- LaLuAl2O6 (P4/nbm): PBE (remark: doubtful: it includes the strain energy of another functional's geometry) formation energy -3.19 eV per atom
- HfO6SnSr2 (I4/m): RPBE (remark: doubtful: it includes the strain energy of another functional's geometry) formation energy -2.56 eV per atom
- yttrium niobate (YNbO4) (P21/c): LAK (remark: doubtful: it includes the strain energy of another functional's geometry) formation energy -3.35 eV per atom
- TiMo2SnSe8 (C2/m): r2SCAN formation energy -0.61 eV per atom
- Li2SrTa2Se7 (I4/mmm): PBEsol formation energy -0.88 eV per atom
- NbRuCo2 (P4/mmm): PBEsol formation energy -0.18 eV per atom
- CuPt-ordered InGaAs2 (R3m): rSCAN formation energy -0.40 eV per atom
- ordered SrTi0.5Zr0.5O3 (P4/mmm): PBEsol formation energy -3.31 eV per atom
- Al4As5In2P (P3m1): PBEsol formation energy -0.18 eV per atom
- Pb7S4Se3 (R-3m), ordered, space group R-3m, 43% unlike pairs: PBE formation energy -0.63 eV per atom
- ordered Ga0.5Al0.5 (Cm): LDA (remark: doubtful: it includes the strain energy of another functional's geometry) formation energy 0.04 eV per atom
- ordered In0.75Ga0.25Te (Cm): PBE+D3(BJ) formation energy -0.26 eV per atom
- ordered TiReS0.5Se3.5 (P3m1): LDA (remark: doubtful: it includes the strain energy of another functional's geometry) formation energy -0.61 eV per atom
- Al2CoNi (Pmc21): PET-OMat-S (machine-learned potential) formation energy -0.46 eV per atom
- Sr3Mn2P4 (C2/c): PBE formation energy -0.82 eV per atom
- F5OV2 (P32): PBE+U formation energy -3.06 eV per atom